{"compound": "α-cristobalite SiO₂(101) surface with 4.9 single silanol groups/nm²", "system": "reaction O-Y(C5H5)2* + H2O → O-Y(C5H5)(OH)* + CpH (co-reactant's ligand exchange; following O-H* + YCp3 → O-Y(C5H5)2* + CpH; the grafted Y is bonded to one O and one OH of the surface), simulation cell of area 1.63 nm²", "method": "transition-state theory on HSE06-D3(BJ)//r²SCAN+rVV10 with a ωB97M-V cluster correction", "remark": "r2SCAN+rVV10 missed its lab check on barriers; the products lie above the transition state", "log_10 r for barrier crossing from the gas phase (r in s⁻¹ per unoccupied site, p = 1 Torr, T = 300 °C)": 0.3, "log_10 r for barrier crossing from the gas phase (r in s⁻¹ per unoccupied site, p = 1 Torr, T = 400 °C)": 0.6, "log10(k/s⁻¹) from the adsorbed state at 100 °C": -3.8, "log10(k/s⁻¹) from the adsorbed state at 200 °C": -0.6, "log10(k/s⁻¹) from the adsorbed state at 300 °C": 1.5, "log10(k/s⁻¹) from the adsorbed state at 400 °C": 2.9}